Computed values

Q: What does PET-OMat-S (machine-learned potential) give for Mo2BGa (space group P63/mmc)?
A: The elastic constant C44 is 138.8 GPa, the Poisson's ratio (Hill average) is 0.268, the longitudinal speed of sound in a polycrystal is 6.097 km/s, the transverse speed of sound in a polycrystal is 3.433 km/s and the elastic Debye temperature is 474.2 K.